When gaseous Y(OEt)3 (name: triethoxoyttrium) is calculated with binary-encounter-Bethe (BEB) theory on Hartree-Fock orbitals with an ωB97M-V threshold (remark: not checked against measurements), the 70 eV total electron ionisation (EI) cross-section is 25.0 Å², the 100 eV total electron ionisation (EI) cross-section is 24.8 Å², the 200 eV total electron ionisation (EI) cross-section is 20.3 Å², the 500 eV total electron ionisation (EI) cross-section is 12.1 Å² and the 1000 eV total electron ionisation (EI) cross-section is 7.41 Å².

We ran binary-encounter-Bethe (BEB) theory on G0W0 levels//ωB97X-D3(BJ) on gaseous Al(OEt) (name: ethoxoaluminium) (remark: not checked against measurements) and found that its 70 eV total electron ionisation (EI) cross-section is 11.1 Å², its 100 eV total electron ionisation (EI) cross-section is 10.6 Å², its 200 eV total electron ionisation (EI) cross-section is 8.26 Å², its 500 eV total electron ionisation (EI) cross-section is 4.79 Å² and its 1000 eV total electron ionisation (EI) cross-section is 2.89 Å².

When gaseous WH2F3 (name: trifluorodihydridotungsten) is calculated with binary-encounter-Bethe (BEB) theory on G0W0 levels//ωB97X-D3(BJ) (remark: not checked against measurements), the 70 eV total electron ionisation (EI) cross-section is 8.66 Å², the 100 eV total electron ionisation (EI) cross-section is 9.00 Å², the 200 eV total electron ionisation (EI) cross-section is 7.94 Å², the 500 eV total electron ionisation (EI) cross-section is 5.10 Å² and the 1000 eV total electron ionisation (EI) cross-section is 3.21 Å².

We ran binary-encounter-Bethe (BEB) theory on G0W0 levels//ωB97X-D3(BJ) on gaseous Rh(C2H4)(CO) (name: carbonyl(ethylene)rhodium) (remark: not checked against measurements) and found that its 70 eV total electron ionisation (EI) cross-section is 16.3 Å², its 100 eV total electron ionisation (EI) cross-section is 15.9 Å², its 200 eV total electron ionisation (EI) cross-section is 12.9 Å², its 500 eV total electron ionisation (EI) cross-section is 7.75 Å² and its 1000 eV total electron ionisation (EI) cross-section is 4.74 Å².